Simulation summary

crystal  symmetry  method  result
ScZn2Al  Amm2  DFT-r2SCAN  n(Sc 3d) per atom summed over filled states 2.3; occupied Sc 3d band center relative to the Fermi level -1.75 eV; n(Zn 3d) per atom summed over filled states 9.9; occupied Zn 3d band center relative to the Fermi level -7.54 eV; n(Al 3p) per atom summed over filled states 2.9; occupied Al 3p band center relative to the Fermi level -3.31 eV
Y7Ir2Te2  Imm2  DFT-r2SCAN  DOS at EF 0.60 per eV per atom